According to HSEsol, a neutral lead vacancy (site 4 of 6) in Pb$_{6}$SnSSe$_{6}$ (space group Cm) (42-atom cell) has a calculated max. energy gap near E$_{F}$ of 0.572 eV and a calculated gap between the highest occupied and lowest unoccupied levels of 0.000 eV.